First-principles data

PBEsol predicts that Fe$_{2}$UCSi in Cmcm, no. 63 has a volume per atom of 12.5 Å^3/atom.
r2SCAN+D3(BJ) gives Sn$_{2}$S$_{3}$Te in C2/m, no. 12 a volume per atom of 25.6 Å^3/atom.